Simulation summary

atomic Br adsorbed on Ru(0001), with a quarter layer of O in hcp hollows (2×2), surface concentration 0.99E14 cm-2 / r2SCAN+rVV10 / surface deformation energy: 0.12 eV / E_int between the deformed adsorbate and surface: -3.45 eV / nonlocal vdW term of the adsorption energy: -0.26 eV / change in zero-point vibrational energy on adsorption: 0.02 eV / highest harmonic vibrational frequency of the adsorbate: 219 cm^-1
HfCp2Cl2 adsorbed on bare W(110), coverage 0.88 per nm², intact / r2SCAN+rVV10 (remark: at best metastable, as a reacted form is lower in r2SCAN+rVV10) / net Bader charge of the adsorbate: -0.46 e / work function change upon adsorption: -1.86 eV
one Sn atom on free-standing monolayer h-BN with a single N vacancy / rev-vdW-DF2 on r2SCAN+rVV10 geometries (remark: the same calculation in r2SCAN+rVV10 missed its lab check) / E_b at the lowest-energy site, relative to the free atom (positive = bound): 2.68 eV / energy of the transition state for crossing the sheet, with the free atom as zero: 2.59 eV / energy at the most stable site relative to an adatom on the pristine sheet: -2.16 eV / energy relative to an adatom on the pristine sheet at the transition state for passing through: 3.11 eV
amorphous phase of InGaZnO₄, reaction Ga-O + H2 → Ga-H + H-O of one molecule with one Ga-O bond, at one 2.01 Å bond picked as typical, with the attacked Ga bonded to 5 O, and the leaving O to 2 Ga and 2 Zn at angles of 89°, 106° and 126° to the bond, with the molecule beside it, before it reacts / r2SCAN+rVV10 (remark: a learned potential made the glass; other bonds change too) / separation between the Ga under attack and the departing O: 3.26 Å / r(Ga_attacked–H_mol) for the molecule's attacking atom: 2.20 Å / internuclear distance r between the attacking and transferred H atoms of the molecule: 0.75 Å / d(O_leaving–H_transferred): 2.07 Å
freestanding ZrO₂ membrane with (101) faces and 8 cation layers, derived from the polar oIII polymorph (Pca2_1), c-axis polarization, 37 Å² cell, 2 H₂O added to each surface, 1 H⁺ relocated from the positively poled to the negatively poled surface / r2SCAN+rVV10 (remark: not checked against measurements) / film-center polar displacement along the bulk polar direction divided by the bulk polar displacement: 105 % / magnitude of the in-plane relative cation–anion displacement in the middle of the slab: 0.203 Å / polar shift of the cation sublattice against the anion sublattice at the slab center, toward the positive face: 0.226 Å
reaction SiH2OCH(CH2N(CH3)2)(CH3)* → SiHOCH(CH2N(CH3)2)(CH3)* + H* on Ni/Si-terminated NiSi(010) (axes b < a < c) / optB88-vdW//rev-vdW-DF2 (remark: not checked against measurements) / Δ_rE for separately adsorbed species: -0.49 eV
monoclinic HfO2 in P21/c, interstitial O, net spin 0 μB at charge 0 and 1 μB at charge -1 / DD-r2SCAN (remark: one charge is never the lowest (negative U)) / mass-weighted atomic displacement between the relaxed 0 and -1 charge states: 6.55 amu^½ Å / ΔR_max between charge states 0 and -1: 1.01 Å
OSG network (SiCOH) of composition Si₃₀C₁₀O₅₅H₃₀ with a third as many CH3 groups as silicon atoms, reaction Si-O + HCl → Si-Cl + H-O of one molecule with one Si-O bond, at a typical Si–O–Si linkage of 144°, breaking bond 1.63 Å, target Si bonded to 3 O and 1 C, leaving O to 2 Si / transition-state theory on r2SCAN+rVV10 (remark: not checked against measurements; the glass is a bond-switching model; may be several orders of magnitude too high; the highest of 2 saddles; no tunnelling or back reaction) / log₁₀ of the elementary-step rate constant in s⁻¹ once the molecule has reached the bond, at 25 °C: -11.6 / log10 of the rate in s⁻¹, normalized per bond, at the equilibrium gas loading for 1 bar and 25 °C: -24.6
interstitial O in a non-crystalline In-Ga-Zn mixed oxide (In:Ga:Zn = 2:1:2 by moles of metal), site where it relaxes to a peroxide ion in the 0 charge state, with one O coordinated to Zn at 1.94 and 1.95 Å and the other to Ga at 1.90 Å and Zn at 2.10 Å / HSE06 (relaxed in HSE06) (remark: a learned potential made the glass; not checked against measurements, and a related check on crystals missed; the RPA puts such levels lower in energy; one site in one model) / E_CBM - E(-2/0): 0.68 eV
polar orthorhombic (Pca21) ZrO2 with Ge on 12.5% of the cation sites, with the dopants clustered on neighbouring sites, stress-free, Zr28Ge4O64 cell, uniform polarization reversal with the polar and spacer layers swapping roles / HSE06 on r2SCAN+rVV10 geometries (remark: not checked against measurements) / ferroelectric switching barrier: 15.9 meV per formula unit
gas-phase dissociation Mg(NHMe)2 → Mg(NHMe) + NHMe / r2SCAN-D4//ωB97X-D3(BJ) (remark: not checked against measurements) / 0 K bond dissociation energy: 2.87 eV
otherwise hydrogen-terminated Si(001)-2×1 surface, reaction SnCl2(g) → SnCl2* (addition to dangling bonds; the Sn atom bridges the two sites) at the two atoms of one dimer (bare Si and bare Si), in-plane supercell area of 2.36 nm² / r2SCAN+rVV10 (remark: this method missed its lab check on barriers; no saddle was found; the barrier from the intact adsorbed state is unknown) / activation barrier (from the start of the path): 0.00 eV
clean Si(001)-2×1 with one C atom just underneath the site, reaction PH3(g) → PH2* + H* (dissociative adsorption) at the two atoms of one dimer (bare Si and bare Si), A = 2.36 nm² per surface cell / HSE06-D3(BJ)//r2SCAN+rVV10 (remark: r2SCAN+rVV10 missed its lab check on barriers) / transition-state energy relative to the separated reactants: -0.63 eV / reverse barrier: 2.02 eV
bare (001) face of tetragonal-phase SrTiO₃, terminated by a TiO₂ plane, etch step *TiF + HF(g) → *TiF-F + H (on 1 O) (HF splitting its H-F bond; once the site has reacted with 1 HF), surface area of 1.21 nm² per cell / r2SCAN+rVV10 (remark: a surface atom is also pulled from its site) / zero-point energy correction to the reaction energy, from separated reactants to product: 0.09 eV
H-terminated Si₀.₅Ge₀.₅(100)-(2×1) (one H per dimer atom), C atom (in C5H9N2, which has no bond to the surface; bonded to 3 H and N; one of 2 alike) of reacted 1,3-dimethylimidazol-2-ylidene (turned into C5H9N2 (with H from the slab, with no bond to the surface)), areal coverage of 0.82 per square nanometer / r2SCAN ΔSCF on r2SCAN+rVV10 geometries (remark: not checked against measurements; one random arrangement of the alloy; other products may be lower) / core-level C 1s binding-energy shift (relative to C bonded to 3 H and N in gaseous IMe): -0.69 eV / initial-state part of the C 1s shift (relative to C bonded to 3 H and N in gaseous IMe): 1.16 eV / final-state (screening) part of the C 1s shift (relative to C bonded to 3 H and N in gaseous IMe): -1.85 eV
a-Al₂O₃ (7.2 OH/nm²), reaction O-[C3H9Si]* + MoF6 → O-MoF5* + [C3H9Si]F at a full inhibitor layer of (dimethylamino)trimethylsilane (bound by SiMe3(NMe2) + H* → SiC3H9* + C2H7N; 2.7 per nm²), less one molecule per cell,, 1.11 nm² slab cell, gas phase at 10 Pa / transition-state theory on rev-vdW-DF2//r2SCAN+rVV10 (remark: not checked against measurements; an unconfirmed saddle; one patch of a glass that a learned potential made; the slab has a lower form; with estimated vibrations) / log10 of the net rate per site in s⁻¹ at 250 °C, ignoring competing reactions: -4.7 / log10 of the net rate per site in s⁻¹ at 400 °C, ignoring competing reactions: -3.8 / log10 of the net rate per site in s⁻¹ at 550 °C, ignoring competing reactions: -3.2
rhodium aluminide in Pm-3m, #221, diffusion of interstitial C, in 1 bar CH₄ + 1 bar H₂, dilute limit assumed, compound phases excluded / r2SCAN+rVV10 + harmonic transition-state theory on rescaled r2SCAN geometries and vibrations (remark: not checked against measurements) / log10 permeability in atoms/(m·s) at 100 °C: -50.7 / log10 permeability in atoms/(m·s) at 400 °C: -15.7 / log10 permeability in atoms/(m·s) at 800 °C: 0.8
gas-phase reaction GaMe2I → GaMeI + Me / PBE0-D3(BJ) (remark: not checked against measurements) / BDE at 298 K: 296.6 kJ mol⁻¹ / reaction entropy at a temperature of 298 K and a pressure of 1 bar: 157 J/(mol K)
atomic Cl adsorbed on Si-terminated IrSi(011) (axes b < a < c) / rev-vdW-DF2 (remark: this method missed its lab check) / adsorption energy, with more negative values meaning stronger binding: -3.65 eV / formation energy referenced to gas-phase HCl and H₂: -1.37 eV
amorphous InGaZnO_x (In/Ga/Zn molar ratio 1/3/6), O atom (neighbours Ga at 1.89 Å (which has 5 O), Ga at 1.90 Å (3 O), In at 2.16 Å (6 O), Zn at 2.32 Å (5 O); 3.0 Å from the defect) at an O vacancy holding one H (charge 0; as H on metal; the missing O was bonded to 1 Ga and 2 Zn; nearest metals Ga at 1.7 Å, Zn at 1.8 Å, Zn at 2.2 Å, Zn at 2.6 Å and Ga at 3.2 Å) / r²SCAN (remark: not checked against measurements; a learned potential made the glass; this form is never the stable one in HSE06) / ¹⁷O isotropic hyperfine coupling constant: -39.9 MHz / ¹⁷O hyperfine principal value (smallest in magnitude): -33.1 MHz / ¹⁷O hyperfine tensor eigenvalue of second-largest magnitude: -33.2 MHz / principal value of A(¹⁷O) with the largest magnitude: -53.4 MHz
isolated Cu atom on a suspended pristine InSe monolayer / r2SCAN+rVV10 (remark: this method missed its lab check; may not be converged) / energy of the transition state for crossing the sheet, with the free atom as zero: -1.46 eV / transition-state energy for passing through the sheet, relative to bulk Cu: 2.67 eV
gas-phase reaction Si(vinyl)Cl3 → SiCl3 + vinyl / ωB97M-V//PBE0-D3(BJ) (remark: not checked against measurements) / BDE at 298 K: 425.3 kJ mol⁻¹ / ΔG (298 K, 1 bar): 372 kJ mol⁻¹ / ΔG (500 K, 1 bar): 335 kJ mol⁻¹ / ΔG (700 K, 1 bar): 299 kJ mol⁻¹
a-Si:H with C_H = 10 at.% (simulation cell: H₁₂Si₁₀₈), one CH4 molecule, most stable site in a single supercell, center 2.25 Å from the nearest unperturbed host atom, shortest guest–host distance d(H–H) = 2.07 Å, static / r2SCAN+rVV10 (remark: a learned potential made the glass) / overall charge on the molecule by Bader partitioning: -0.04 e / maximum bond length in the molecule: 1.094 Å / maximum displacement magnitude among the glass matrix atoms: 0.15 Å / strain energy stored in the glass: 0.08 eV
B4 Ca2 Rh5 in Fmmm, #69, r2SCAN-relaxed structure, a < b < c / PBEsol / specific Sharvin conductance, (001) plane: 0.423 ×10¹⁵ S/m² / specific Sharvin conductance, (100) plane: 0.418 ×10¹⁵ S/m² / specific Sharvin conductance, (010) plane: 0.380 ×10¹⁵ S/m² / specific Sharvin conductance, (110) plane: 0.416 ×10¹⁵ S/m² / specific Sharvin conductance, (101) plane: 0.418 ×10¹⁵ S/m² / specific Sharvin conductance, (011) plane: 0.421 ×10¹⁵ S/m²
amorphous Si₂N₂O surface with 1.7 NH₂/nm², 3.4 OH/nm² and 3.4 NH/nm², etch step (*N)(*O)2Si(NH2) + HF(g) + H2O(g) → (*N)(*O)2SiF + H2O(g) + NH3(g) (HF replacing NH2, with H2O as the proton's relay), attack on the 1.71 Å bond of the Si with pre-reaction bonds to O (1.63, 1.64 Å) and N (1.71, 1.72 Å), in a cell of 1.18 nm² / transition-state theory on r2SCAN+rVV10 (remark: this method missed its lab check on barriers; its edge-sharing tetrahedra may be unusually reactive; one patch of a glass that a learned potential made; one site of one small amorphous model; the products lie above the transition state; the surface is metastable, as it has a lower form) / log10(k/s⁻¹) for barrier crossing from the adsorbed state at 25 °C: 5.3 / log10(k/s⁻¹) for barrier crossing from the adsorbed state at 250 °C: 8.2 / log10(k/s⁻¹) for barrier crossing from the adsorbed state at 600 °C: 9.6
Re at the Σ7 (321)[-111] symmetric tilt grain boundary in bcc Mo, one solute atom per 0.93 nm² / PBEsol (remark: the same calculation in r2SCAN missed its lab check) / segregation energy at the preferred site with respect to the substitutional position in bulk Mo (negative = exothermic): -0.34 eV
amorphous MoO₃ with 4.1 × 10¹⁴ OH/cm² (model of Mo native oxide), reaction O-[C6H11]* + HfCl4 → O-HfCl3* + [C6H11]Cl at a full inhibitor layer of 3-hexyne (bound by hexyne + H* → C6H11*; 2.7 per nm²), less one molecule per cell,, A = 1.46 nm² per cell / HSE06-D3(BJ)//r2SCAN+rVV10 (remark: not checked against measurements; one patch of a glass that a learned potential made) / E(adsorbed products) − E(separated reactants): 0.34 eV / ΔE_rxn (separated reactants → separated products): 0.98 eV
the gas-phase dissociative ionization e⁻ + MgH(iPr) → MgH⁺ + iPr + 2 e⁻ / ωB97M-V//ωB97X-D3(BJ) (remark: not checked against measurements) / thermochemical reaction threshold ΔE(0 K): 9.07 eV
antiparallel bilayer of PtSe2 on SnS2 with its upper layer shifted 7/12 of the cell's long diagonal from AbC CbA stacking, sites lettered from the bottom, anions in capitals, strained to a common lattice, AbC AcB is at 1/3 / r2SCAN+rVV10 (remark: not checked against measurements) / total energy minus that of the AbC AcB-stacked structure: 18.40 meV per unit cell / interlayer spacing d (between the facing atomic planes): 3.172 Å / potential step ΔV (upper minus lower vacuum): -94.4 mV
substrate-free (010) film of beta-Ga₂O₃ (C2/m) made up of 10 cationic layers, indexed with a = 12.2 Å, b = 3.0 Å, c = 5.8 Å, coverage of 7 H₂O per 69 Å² on each surface / r2SCAN+rVV10 (remark: not checked against measurements) / (d_1,2 − d_bulk)/d_bulk for cation planes numbered from the surface (mean over both sides of the slab): 2.0 % / (d_2,3 − d_bulk)/d_bulk for cation planes numbered from the surface (mean over both sides of the slab): -0.9 % / (d_3,4 − d_bulk)/d_bulk for cation planes numbered from the surface (mean over both sides of the slab): 0.5 % / (d_4,5 − d_bulk)/d_bulk for cation planes numbered from the surface (mean over both sides of the slab): -0.7 % / (d_5,6 − d_bulk)/d_bulk for cation planes numbered from the surface (mean over both sides of the slab): 0.3 %
gas-phase dissociative electron attachment e⁻ + Mo(iPrCp)H2 → MoH2⁻ + iPrCp / PBE0-D3(BJ)//ωB97X-D3(BJ) (remark: not checked against measurements) / thermochemical reaction threshold ΔE(0 K): 2.38 eV
the asymmetric 52.2° grain boundary (3 -4 0)/(2 -11 10) (Σ75) in fluorite CoSi2 / r²SCAN / maximum interstitial hole radius, hole centre to nearest atom centre: 2.35 Å